Relaxed structures from a DFT study of the etch step CH3Cl(g) → CH3 (on 2 Ni) + Cl (on 4 Ni) (CH3Cl breaking its C-Cl bond) on bare Ni(100)

They can include metastable forms and reference structures, such as a clean host or a free molecule. Learned potentials proposed many of the starting structures, and made any amorphous part.

A slab (CClH3Ni64, net moment 48.6 μB), relaxed in r2SCAN+rVV10 with the first 32 atoms held:
69
Lattice="9.8011 0 0 0 9.8011 0 0 0 22.5" pbc="T T F"
Ni 1.225 1.225 6
Ni 3.675 1.225 6
Ni 6.126 1.225 6
Ni 8.576 1.225 6
Ni 1.225 3.675 6
Ni 3.675 3.675 6
Ni 6.126 3.675 6
Ni 8.576 3.675 6
Ni 1.225 6.126 6
Ni 3.675 6.126 6
Ni 6.126 6.126 6
Ni 8.576 6.126 6
Ni 1.225 8.576 6
Ni 3.675 8.576 6
Ni 6.126 8.576 6
Ni 8.576 8.576 6
Ni 0 0 7.733
Ni 2.45 0 7.733
Ni 4.901 0 7.733
Ni 7.351 0 7.733
Ni 0 2.45 7.733
Ni 2.45 2.45 7.733
Ni 4.901 2.45 7.733
Ni 7.351 2.45 7.733
Ni 0 4.901 7.733
Ni 2.45 4.901 7.733
Ni 4.901 4.901 7.733
Ni 7.351 4.901 7.733
Ni 0 7.351 7.733
Ni 2.45 7.351 7.733
Ni 4.901 7.351 7.733
Ni 7.351 7.351 7.733
Ni 1.224 1.218 9.483
Ni 3.68 1.239 9.506
Ni 6.118 1.239 9.505
Ni 8.579 1.216 9.481
Ni 1.225 3.675 9.49
Ni 3.685 3.675 9.529
Ni 6.116 3.676 9.524
Ni 8.58 3.675 9.485
Ni 1.225 6.133 9.483
Ni 3.681 6.112 9.506
Ni 6.118 6.112 9.506
Ni 8.578 6.134 9.481
Ni 1.223 8.576 9.497
Ni 3.672 8.576 9.493
Ni 6.13 8.576 9.492
Ni 8.577 8.576 9.498
Ni 7.382 2.442 11.14
Ni 7.383 4.908 11.142
Ni 0 0.004 11.168
Ni 2.451 0.001 11.164
Ni 7.349 0.004 11.165
Ni 2.418 2.443 11.153
Ni 9.798 2.449 11.163
Ni 2.418 4.907 11.153
Ni 9.799 4.901 11.163
Ni -0.001 7.347 11.168
Ni 7.349 7.347 11.164
Ni 2.451 7.35 11.163
Ni 4.901 7.373 11.167
Ni 4.901 9.78 11.167
Ni 4.907 2.384 11.272
Ni 4.908 4.968 11.273
Cl 4.717 3.708 13.25
H 6.965 3.105 13.733
C 6.259 3.768 14.231
H 6.594 4.801 14.211
H 5.995 3.428 15.228

A slab (CClH3Ni64, net moment 48.7 μB), relaxed in r2SCAN+rVV10 with the first 32 atoms held:
69
Lattice="9.8011 0 0 0 9.8011 0 0 0 22.5" pbc="T T F"
Ni 1.225 1.225 6
Ni 3.675 1.225 6
Ni 6.126 1.225 6
Ni 8.576 1.225 6
Ni 1.225 3.675 6
Ni 3.675 3.675 6
Ni 6.126 3.675 6
Ni 8.576 3.675 6
Ni 1.225 6.126 6
Ni 3.675 6.126 6
Ni 6.126 6.126 6
Ni 8.576 6.126 6
Ni 1.225 8.576 6
Ni 3.675 8.576 6
Ni 6.126 8.576 6
Ni 8.576 8.576 6
Ni 0 0 7.733
Ni 2.45 0 7.733
Ni 4.901 0 7.733
Ni 7.351 0 7.733
Ni 0 2.45 7.733
Ni 2.45 2.45 7.733
Ni 4.901 2.45 7.733
Ni 7.351 2.45 7.733
Ni 0 4.901 7.733
Ni 2.45 4.901 7.733
Ni 4.901 4.901 7.733
Ni 7.351 4.901 7.733
Ni 0 7.351 7.733
Ni 2.45 7.351 7.733
Ni 4.901 7.351 7.733
Ni 7.351 7.351 7.733
Ni 1.22 1.221 9.489
Ni 3.671 1.226 9.494
Ni 6.13 1.227 9.493
Ni 8.579 1.222 9.493
Ni 1.23 3.673 9.494
Ni 3.684 3.685 9.52
Ni 6.112 3.685 9.515
Ni 8.575 3.671 9.492
Ni 1.23 6.129 9.493
Ni 3.683 6.114 9.516
Ni 6.113 6.112 9.512
Ni 8.575 6.13 9.49
Ni 1.219 8.581 9.489
Ni 3.671 8.576 9.492
Ni 6.131 8.576 9.49
Ni 8.579 8.58 9.493
Ni 4.902 7.377 11.146
Ni 0 0 11.169
Ni 2.449 -0.001 11.168
Ni 2.445 2.442 11.161
Ni 4.902 2.421 11.161
Ni 7.355 2.448 11.162
Ni 0.001 2.451 11.167
Ni 2.417 4.903 11.174
Ni 7.377 4.904 11.159
Ni 9.796 4.901 11.167
Ni 0 7.35 11.167
Ni 2.445 7.36 11.156
Ni 7.353 7.352 11.158
Ni 4.9 9.799 11.167
Ni 7.35 9.8 11.168
Ni 4.93 4.902 11.315
Cl 4.616 4.77 13.552
H 4.361 7.102 13.878
H 6.068 6.573 14.056
C 5.032 6.361 14.308
H 4.881 6.244 15.377
